Within PBEsol, In substituting for Ti in BaPbTi2O6 (I4mm) (1 in 6) is found to have a substitution energy of 6.7 eV.
Within PBE+D3, the point defect Sb<sub>Te</sub> in a sheet of GaTe (substitution level 1/18) (remark: doubtful: it includes the strain energy of another functional's geometry) is found to have a substitution energy of 1.3 eV.
Pb substituting for In in zinc-blende InSb (F-43m) (1 in 16) was studied in PBEsol (remark: doubtful), where its substitution energy equals 0.7 eV.
Within PET-OMat-S (machine-learned potential), Al substituting for Sn in TiSnS2Se2 (P2/m) (1 in 4) (remark: doubtful: it includes the strain energy of another functional's geometry) is found to have a substitution energy of -1.1 eV.
Within PBEsol, the point defect Hf<sub>Nb</sub> in trigonal NbMoCN (P3m1, No. 156) (substitution level 1/9) (remark: doubtful: it includes the strain energy of another functional's geometry) is found to have a substitution energy of -0.3 eV.
The point defect Cl<sub>Se</sub> in rhombohedral Zn<sub>2</sub>SeTe (R3m, No. 160) (substitution level 1/7) was studied in PET-OMat-S (machine-learned potential), where its substitution energy equals 0.3 eV.
Within AM05, the point defect Sr<sub>La</sub> in tetragonal LaZnSbS (P4/nmm, No. 129) (substitution level 1/8) (remark: doubtful: it includes the strain energy of another functional's geometry) is found to have a substitution energy of 1.2 eV.
Within PBE, the point defect Si<sub>Ge</sub> (next to 3 Ag and 6 Y) in trigonal YAgGe (P31m, No. 157) (substitution level 1/9) (remark: doubtful: it includes the strain energy of another functional's geometry) is found to have a substitution energy of 0.1 eV.